Calculations on the neutral cadmium vacancy in CdHgZn2Se4 (cadmium mercury zinc selenide) in Pmm2, no. 25 (32-site supercell, all Δμ = 0 relative to the elemental phases) with GGA-PBEsol yield a formation energy of 2.91 eV. With GGA-PBEsol, we obtain for Ba2SiSe3S in P21, no. 4 a volume of 28.6 Å³/atom. With r2SCAN+D3(BJ), we obtain for the neutral tin vacancy (site 2 of 4) in Sn4S5Te3 in Pm, no. 6 (supercell size: 24 atoms) a density of states within about 0.4 eV of the Fermi level of 0.159 states/eV per atom. With RS-DDH, we obtain for Mg2TiO4 in P4122 a theoretical widest gap near the Fermi level of 5.864 eV and a theoretical gap between filled and empty levels of 5.864 eV. Calculations on the (11-20) surface of OsTlO3 in R-3 (8.2 Å film) with GGA-PBEsol yield a mean distance to the nearest neighbour of 2.000 Å, a distance between the film's outermost nuclei of 8.815 Å and a shortest distance between two atoms of 1.699 Å. Calculations on zinc incorporated on the nickel sublattice in UNi2P2 (uranium nickel phosphide) in I4/mmm, no. 139 (1-in-10 replacement) with r²SCAN yield a density of states within about 0.4 eV of the Fermi level of 0.816 states/eV per atom, a spin polarisation near the Fermi level of 19.58 %, a net spin moment of the cell of 12.98 μB and a largest spin moment on one atom of 2.191 μB. Calculations on intermetallic Mg3Pd4Al2(10-10) in P-3m1, no. 164 (d_slab = 11.3 Å) with rev-vdW-DF2 yield a work function of 4.01 eV. With SOGGA, we obtain for the (1 1 0) surface plane of MgZn2O3 (magnesium zinc oxide) in C2221, no. 20 (d_slab = 12.9 Å) an electron affinity of 4.70 eV. With r²SCAN, we obtain for oxygen incorporated on the nitrogen sublattice in Li2CeN2 (lithium cerium nitride) in P-3m1, no. 164 (1-in-12 replacement) a substitution energy of -3.32 eV. With HSE, we obtain for In2BP3(1 0 0) in I-4m2, no. 119 (d_slab = 7.5 Å) an electron affinity of 4.37 eV. With MACE-MPA-0 (machine-learned potential), we obtain for Si substituting for Al (site 2 of 4) in GaAl7P8 in P-42m (1 in 14) a substitution energy of 1.38 eV. Calculations on a two-dimensional (2D) nanosheet of Mo2Se3Te with MS-PBEl yield a theoretical widest gap near the Fermi level of 1.345 eV and a theoretical gap between filled and empty levels of 1.345 eV. Calculations on phosphorus incorporated on the nitrogen sublattice (site 1 of 3) in Hf6CN5 in R-3, no. 148 (1-in-20 replacement) with r²SCAN (remark: doubtful) yield a substitution energy of 3.24 eV. With BEEF-vdW, we obtain for intermetallic Y3Ag3Al8 in C2/m, no. 12 a density of states within about 0.4 eV of the Fermi level of 0.357 states/eV per atom. Calculations on Co2Sb3 (cobalt antimonide) in R-3c, no. 167 with HSE yield a density of states within about 0.2 eV of the Fermi level of 0.490 states/eV per atom. With r²SCAN, we obtain for Mn substituting for Ni in BaNi2Cu3 in Cmcm (1 in 8) a lattice constant a of 10.23 Å, a lattice constant b of 8.068 Å, a lattice constant c of 4.890 Å, a mean distance from the doped site to its 8 nearest neighbours of 2.507 Å and a change in volume per atom of 2.123 %. Calculations on Sr2Ag in C2/m with r²SCAN yield a lowest optical phonon at the zone centre (negative if imaginary) of 53.37 cm⁻¹. Experiment gives RuI3 (phase not stated) a formation enthalpy of -65.7 kJ/mol (298 K). Calculations on α-RuI3 in R-3, no. 148 with DFT-LDA (remark: doubtful: it includes the strain energy of another functional's geometry) yield a formation energy of -0.47 eV/atom. Calculations on the (1 0 0) surface plane of BaSrSi (barium strontium silicide) in Pnma, no. 62 (d_slab = 8.4 Å) with GGA-PBEsol yield an ionization energy of 1.91 eV. Calculations on AsSb4P in Cm, no. 8 with r2SCAN+D3(BJ) yield a formation energy of 0.07 eV/atom. Calculations on intermetallic RuCo2Ni2Al5(11-20) in Cm, no. 8 (d_slab = 8.1 Å) with GGA-PBEsol yield a net magnetic moment of 0.00 μB/atom. Calculations on PbGa2O4 in Fd-3m with r²SCAN yield a formation energy of -1.70 eV/atom. With EAM (force field), we obtain for intermetallic WCoNi2 in I4/mmm, no. 139 an elastic constant C11 of 189.2 GPa, an elastic constant C12 of 290.6 GPa, an elastic constant C13 of 176.0 GPa, an elastic constant C33 of 222.0 GPa and an elastic constant C44 of 99.83 GPa. With r²SCAN, we obtain for intermetallic TiTaMnIr(1 1 0) in F-43m, no. 216 (d_slab = 4.3 Å) (remark: doubtful) a net magnetic moment of 0.33 μB/atom.